- Hg2Ni3S2 [R-3m]: DFT-r2SCAN computed E_gap 0.00 eV
- Hf5Si4 [P41212], compare: mixture: BEEF-vdW against the same mixture relaxed again BEEF-vdW decomposition energy ΔEd (compound minus competing-phase mixture) 8 meV per atom
- Sb3Sn [R-3m]: DFT-r2SCAN atomic volume 30.9 A^3/atom
- AuLa2 [Pnma]: DFT-r2SCAN formation energy -0.63 eV atom⁻¹
- Sc3SnB [Pm-3m]: DFT-PBEsol net spin moment 0.00 Bohr magnetons per atom
- BiSmSn [Cmcm], (0 2 1) face: r²SCAN+rVV10 electron work function 4.43 eV
- Sr3Ga2N4 [Pnna]: DFT-HSE06 computed Eg (direct) 2.76 eV
- SeSi [Pnma]: r²SCAN+rVV10 bulk modulus 22 GPa
- YSn2 [Cmmm]: DFT-r2SCAN ⟨ε2^inter⟩ (λ = 800–2500 nm) 41.3, mean absorption cross section per unit volume of a small sphere in water at wavelengths from 700 to 1350 nm 5.0 μm² per μm³, mean absorption cross section per unit volume of a small sphere in water at wavelengths from 400 to 700 nm 13.5 μm² per μm³
- Zn2Sn2SbP3 [P2221], (001) surface: DFT-r2SCAN surface energy γ 0.61 J m⁻²
- O3Sn2 [R-3]: optB86b-vdW atomic volume 17.1 A^3/atom
- CaSTeZn [P3m1]: DFT-HSE06 computed Eg (direct) 2.50 eV, computed band-gap energy (incl. SOC) 2.22 eV